{"formula": "AcLi₃Sb₂", "sg": "P-3m1, trigonal", "xc": "DFT-PBEsol", "ΔHf [eV per atom]": -0.9}
{"formula": "B₅AlN₄P₂", "sg": "R3, rhombohedral", "xc": "PET-OMAD-S (machine-learned potential)", "ΔHf [eV per atom]": -0.7}
{"formula": "ordered In₄SbAs₀.₅P₁.₅", "sg": "Pm, monoclinic", "xc": "r2SCAN+rVV10", "ΔHf [eV per atom]": -0.1}
{"formula": "ordered Sr₂Au₂As₀.₅P₀.₅Bi", "sg": "P3m1, trigonal", "xc": "SevenNet-0 (machine-learned potential)", "remark": "doubtful", "ΔHf [eV per atom]": -0.8}
{"formula": "Nb3Te", "sg": "Pm-3n", "xc": "r2SCAN+rVV10", "ΔHf [eV per atom]": -0.2}
{"formula": "NbSn2S3Se3", "sg": "R3", "xc": "rev-vdW-DF2", "ΔHf [eV per atom]": -0.6}
{"formula": "SnAgCa₄N₂", "sg": "Amm2, orthorhombic", "xc": "rSCAN", "remark": "doubtful: it includes the strain energy of another functional's geometry", "ΔHf [eV per atom]": -0.8}
{"formula": "ZnPbTe₂", "sg": "Amm2, orthorhombic", "xc": "hybrid DFT (HSE06)", "remark": "doubtful: it includes the strain energy of another functional's geometry", "ΔHf [eV per atom]": -0.3}
{"formula": "LuGaO₃", "sg": "P2/m, monoclinic", "xc": "DFT (r2SCAN)", "ΔHf [eV per atom]": -2.6}
{"formula": "CuAg₂PS₄", "sg": "Ama2, orthorhombic", "xc": "DFT-PBEsol", "ΔHf [eV per atom]": -0.2}
{"formula": "AuLiSe", "sg": "Cmcm, orthorhombic", "xc": "DFT-PBEsol", "ΔHf [eV per atom]": -0.6}
{"formula": "TaTiVGe₃", "sg": "Imm2, orthorhombic", "xc": "rev-vdW-DF2", "ΔHf [eV per atom]": -0.1}